Calculated properties

compound & space group & theory & remark & result \\
\hline
Hg(SCN)2 & C2/m & DFT-HSE06 & - & calculated min. direct gap 3.56 eV \\
CsRbCl2F2 & I4mm & DFT-HSE06 & - & calculated min. direct gap 4.73 eV \\
PbTmBiS₄ & Pnma & r²SCAN+rVV10 & 4f levels left out & calculated min. direct gap 1.64 eV \\
ScGa₄N₅ & P3m1 & r²SCAN+rVV10 & - & calculated min. direct gap 2.22 eV \\
CuGaCl₄ & P-42c & DFT-HSE06 & - & calculated min. direct gap 3.83 eV \\
Na4Sn3O8 & P4132 & DFT-r2SCAN & - & calculated min. direct gap 3.23 eV \\
YAuO₂ & P6₃/mmc & DFT-HSE06 & - & calculated min. direct gap 3.64 eV; calculated E_gap with SO coupling 3.35 eV; mass density 8.02 g/cm3; energy relative to competing phases 30 meV atom⁻¹ \\
InC2N3 & Ama2 & DFT-HSE06 & - & calculated min. direct gap 2.56 eV \\
beta-LiAlH₄ & - & DFT-HSE06 & - & calculated min. direct gap 5.03 eV \\
Mg₉Se₈I₂ & P-3m1 & DFT-r2SCAN & - & calculated min. direct gap 3.11 eV \\
weberite-type Y₃TaO₇ & C222₁ & DFT-HSE06 & - & calculated min. direct gap 5.43 eV; calculated E_gap with SO coupling 5.13 eV \\
cubic double perovskite Sr₂AlTaO₆ & - & DFT-HSE06 & - & calculated min. direct gap 5.23 eV \\